Simulation summary

Within r2SCAN+rVV10, a-C95H5 (ρ = 3.288 g/cm³) (remark: a learned potential made the glass) is found to have an elastic modulus of 868 GPa, an average coordination number Z of 3.86, an average nearest-neighbor bond length of 1.527 Å, a formation energy of 0.561 eV per atom and a pressure of 16 GPa.